{"compound": "RbYZnTe3", "space_group": "Cmcm", "system": "interstitial H", "method": "the study of a defect (r²SCAN+rVV10, against HSE06's band edges)", "defect's formation energy in mid-gap, under the growth that favours it [eV]": 1.87, "formation energy of interstitial H⁺ at the valence-band top [eV]": 1.14}
{"compound": "PbSeO3", "space_group": "P21/m", "method": "HSE06 hybrid DFT", "calculated band gap [eV]": 4.02, "lab value": "band gap = 3.17 eV"}
{"compound": "Cr2BeB2", "space_group": "P4/mbm", "method": "DFT (PBE)", "volume [Å³ per atom]": 8.3}
{"compound": "BiIO6", "space_group": "P312", "method": "HSE06 hybrid DFT", "calculated band gap [eV]": 2.62}